Computed values

PET-OMat-S (machine-learned potential) predicts that cubic MnRhPtSn (space group F-43m, cubic) has a min. optical phonon freq. at Γ (imag. as negative) of 80.96 1/cm.
BEEF-vdW gives tetragonal Ta5Nb3Se4 (space group I4mm, tetragonal) a cell volume per atom of 19.8 Å3/atom.